Li2InAlSeS3 (P1), +1.6% biaxial strain in the (001) plane by DFT-r2SCAN => energy relative to the unstrained cell 1.381 meV/atom, mean in-plane stress, positive in tension 0.611 GPa
SrRbCO₃F (P6̄m2), +2% (101̄0) biaxial strain, out-of-plane dimension fixed by PET-OMAD-S (machine-learned potential) => energy relative to the unstrained cell 4.187 meV/atom, mean in-plane stress, positive in tension 1.932 GPa
Sr₂P₂O₇ (C2/m), shear strain of +1.12% between the [001] and [010] directions by DFT-r2SCAN => energy relative to the unstrained cell 0.176 meV/atom, shear stress 0.342 GPa
NiCuGe₃O₈ (Cm), -2.25% (100) biaxial strain, out-of-plane dimension fixed by PET-OMat-S (machine-learned potential) => energy relative to the unstrained cell 14.86 meV/atom, mean in-plane stress, positive in tension -10.38 GPa
KNa2Au3P2 (R-3m), +3% shear strain between [1-100] and [0001] by r²SCAN+SOC => energy relative to the unstrained cell 1.168 meV/atom, shear stress 0.543 GPa
zinc-blende ZnS (F-43m), -1% uniaxial strain along [001] by DFT-r2SCAN => energy relative to the unstrained cell 0.395 meV/atom, uniaxial stress, positive in tension -0.600 GPa
Al₃ScInN₅ (R3m), ε = +2.4% along [0001], all other strain components zero by DFT-r2SCAN => energy relative to the unstrained cell 8.111 meV/atom, uniaxial stress, positive in tension 8.745 GPa
Si₄C₃Ge (Pmm2), +2% (001) biaxial strain, out-of-plane dimension fixed by DFT-r2SCAN (remark: doubtful) => energy relative to the unstrained cell 11.43 meV/atom